First-principles data

| compound | space group | case | method | remark | result |
|---|---|---|---|---|---|
| MoIr | - | (110) film, about 10 Å thick ({100} on the underlying cubic axes), with Cu for the outermost Ir | vdW-DF | - | density of states within about 0.2 eV of the Fermi level 0.989 states/eV per atom |
| LaAgGa2Al | I-4m2 | - | HSE06 | - | density of states within about 0.2 eV of the Fermi level 0.200 states/eV per atom |
| Sr2Ag2In | C2/c | (010) surface, 6.1 Å film | mBEEF | doubtful | density of states within about 0.2 eV of the Fermi level 0.591 states/eV per atom |
| (11-20)-oriented AlB2-type MoB2 surface | - | 6.0 Å thick layer | LDA | - | density of states within about 0.2 eV of the Fermi level 0.515 states/eV per atom |
| (110)-oriented RuPtNi3Al5 surface | P4mm | 8.4 Å thick layer | HSE06 | - | density of states within about 0.2 eV of the Fermi level 0.394 states/eV per atom |
| V8Sn | I4/mmm | - | r²SCAN | - | density of states within about 0.2 eV of the Fermi level 1.129 states/eV per atom |
| RhAl3 | P63/mmc | - | OFR2 | - | density of states within about 0.2 eV of the Fermi level 0.193 states/eV per atom |
| (001)-oriented BaAg2AlSe4 surface | I222 | 12.0 Å thick layer | PBEsol | - | density of states within about 0.2 eV of the Fermi level 0.328 states/eV per atom |
| MgTi2Ir2 | P4/mbm | - | PBEsol | - | density of states within about 0.2 eV of the Fermi level 0.699 states/eV per atom; shear modulus (Hill average) 54.82 GPa; Young's modulus (Hill average) 149.0 GPa; elastic constant C11 237.4 GPa; elastic constant C12 165.3 GPa; elastic constant C13 107.3 GPa |
| (100)-oriented SrZnGa2Sn surface | Imm2 | 4.5 Å thick layer | HISS | doubtful | density of states within about 0.2 eV of the Fermi level 0.402 states/eV per atom |
| (100)-oriented IrSn4 surface | P4/nbm | 12.7 Å thick layer | HSEsol | doubtful | density of states within about 0.2 eV of the Fermi level 0.423 states/eV per atom |
| Ir2Rh7 | P-31m | (11-20) surface, 9.3 Å film | PBEsol | - | density of states within about 0.2 eV of the Fermi level 1.319 states/eV per atom |
| (010)-oriented HfTa2C2 surface | Immm | 4.3 Å thick layer | HSE06 | - | density of states within about 0.2 eV of the Fermi level 0.451 states/eV per atom |
| ThIrBi | - | (110) film, thickness ≈ 7 Å, La substituted for the outermost Th | r²SCAN | - | density of states within about 0.2 eV of the Fermi level 0.766 states/eV per atom |
| (11-20)-oriented CoPt2Pd surface | R-3m | 8.1 Å thick layer | WC | - | density of states within about 0.2 eV of the Fermi level 1.322 states/eV per atom; spin polarisation near the Fermi level -29.04 %; largest spin moment on one atom 2.135 μB |
| La3Al3Si | Imm2 | - | PBEsol | - | density of states within about 0.2 eV of the Fermi level 0.840 states/eV per atom; shear modulus (Hill average) 28.72 GPa; Young's modulus (Hill average) 73.84 GPa; Poisson's ratio (Hill average) 0.285; longitudinal speed of sound in a polycrystal 4.452 km/s; transverse speed of sound in a polycrystal 2.439 km/s |
| (101)-oriented V5Se4 surface | I4/m | 12.3 Å thick layer | r2SCAN+SOC | doubtful: the cells may differ in a second way, such as a distortion that only some of them made, so their differences needn't come from the stated change | density of states within about 0.2 eV of the Fermi level 0.610 states/eV per atom |
| CoPtNi2 | I-4m2 | - | LDA | - | density of states within about 0.2 eV of the Fermi level 1.335 states/eV per atom; mean Fermi velocity 2.527 10⁵ m/s; spin polarisation near the Fermi level -59.41 %; largest spin moment on one atom 1.744 μB |
| (010)-oriented Sr8RhAu2 surface | C2/m | 9.6 Å thick layer | BEEF-vdW | - | density of states within about 0.2 eV of the Fermi level 0.622 states/eV per atom |
| (11-20)-oriented Sc2HfIr2 surface | P-3m1 | 8.9 Å thick layer | r²SCAN | - | density of states within about 0.2 eV of the Fermi level 0.807 states/eV per atom |
| HfWO4 | P4/nmm | (100) surface, 7.1 Å film | vdW-DF-cx | doubtful: the cells may differ in a second way, such as a distortion that only some of them made, so their differences needn't come from the stated change | density of states within about 0.2 eV of the Fermi level 0.292 states/eV per atom |
| (10-10)-oriented Pt2PdSn6 surface | P-3m1 | 15.7 Å thick layer | HSE06 | - | density of states within about 0.2 eV of the Fermi level 0.354 states/eV per atom |
| Sc5Bi | Cmmm | - | WC | - | density of states within about 0.2 eV of the Fermi level 1.689 states/eV per atom |
| La2GaAl2Ge | P-6m2 | - | HSE06 | - | density of states within about 0.2 eV of the Fermi level 0.341 states/eV per atom |